Computed values

Formula & Symmetry & Functional & Result \\
\hline
Sc3ZnB4 & Pmmm & DFT-r2SCAN & D$_{calc}$ 4.17 g/cc; decomposition energy ΔE$_d$ (compound minus competing phases) 71 meV/atom; cohesive energy E$_c$ 5.50 eV per atom; electronic DOS g(E$_F$) 0.39 per eV per atom \\
RuB & P6$_3$/mmc & DFT-r2SCAN & D$_{calc}$ 9.17 g/cc; decomposition energy ΔE$_d$ (compound minus competing phases) 69 meV/atom; cohesive energy E$_c$ 6.53 eV per atom; electronic DOS g(E$_F$) 0.24 per eV per atom \\
AlNbO4 & F-43m & DFT-r2SCAN & D$_{calc}$ 2.16 g/cc; decomposition energy ΔE$_d$ (compound minus competing phases) 115 meV/atom; cohesive energy E$_c$ 6.54 eV per atom \\
LaMn2Ni3 & P6/mmm & DFT-r2SCAN & D$_{calc}$ 7.51 g/cc; decomposition energy ΔE$_d$ (compound minus competing phases) 40 meV/atom; cohesive energy E$_c$ 4.29 eV per atom; electronic DOS g(E$_F$) 0.50 per eV per atom \\